Zr5CuPb3 in No. 193, +1% biaxial strain in the (10-10) plane
functional: PET-MAD-S 1.6 (machine-learned potential)
mean atomic volume: 22.2 A^3/atom

rocksalt cesium chloride, at 4 GPa
functional: GW (G0W0 from PBE)
calculated energy band gap: 7.65 eV
measured: CsCl (Pm-3m) at ambient pressure: band gap = 8.2 eV

HfTaCSi in No. 160
functional: PBE
lattice parameter along the a axis: 3.207 Å
cell parameter along the c axis: 20.06 Å
ρ: 11.14 g/cm³
average nearest-neighbour interatomic distance: 2.352 Å
minimum distance from C to its nearest neighbors: 2.202 Å
longest C–X distance (X = first-shell neighbor): 2.260 Å

Zn4TeSe3 in No. 215
functional: HSE06@PBE
calculated Eg (direct): 1.954 eV

zinc metasilicate in No. 8
functional: PBEsol
d_avg (Zn site to first-shell neighbours): 2.099 Å

FePd3B4 in Pm
functional: PET-OMat-S (machine-learned potential)
E_form: -0.05 eV atom⁻¹

Mo2SSe2Te in No. 156, +0.75% biaxial strain in the (0001) plane
functional: LDA
remark: doubtful: the gap is so narrow that the bands may be inverted
hole effective mass mh* harmonically averaged over directions: 0.928 m0

Hf4ZrS10, 2D form, +3% uniaxial strain in its plane, at right angles to a shortest lattice vector
functional: WC
ionisation energy: 6.27 eV